DFT results

| Compound | Space group | Case | Method | Ionization energy [eV] |
|---|---|---|---|---|
| LaYO$_{3}$(010) surface | No. 11 | 7.6 Å film | LDA | 4.6 |